DFT results

Crystal; Space group; System; Functional; Result
stannite-type CuMn2InSe4; -; neutral missing Mn atom, 32 atoms per supercell; PBEsol; "net spin magnetic moment per cell 3 μ_B; largest on-site spin moment 4.060 μ_B"
TiO; P-62m; Ta substituting for Ti (6-fold site), 1 in 18; r2SCAN+SOC; substitutional energy 2.49 eV